Simulation summary

| Formula | Case | Functional | Remark | Most stable charge state over the full EF range of the a-In3GaZn2O8 bandgap [e] |
|---|---|---|---|---|
| V_O near the a-Al2O3/a-In3GaZn2O8 interface | depth in a-In3GaZn2O8 = 6.7 Å, relative to interface 2 | HISS | one site in one model; shallow levels aren't counted; the defect moves or rebonds away from this site; a lower structure may be missing | 2 |
| Si replacing In, plus added H, near the interface of an amorphous HfO2 layer on amorphous In3GaZn2O8 | depth in a-In3GaZn2O8 = 3.3 Å, relative to interface 1 | HSE06 | one site in one model; shallow levels aren't counted | 2 |